{"formula": "β′-MoO3", "sg": "P21/c", "case": "Ge substituting for Mo (site 2 of 2), 1 in 8", "xc": "DFT (PBEsol)", "remark": "doubtful: the moment doesn't fit the electron count, so bands are partly filled on this k-mesh", "total spin magnetic moment of the cell [μ_B]": 1.778, "highest spin magnetic moment among all atomic sites [μ_B]": 0.475}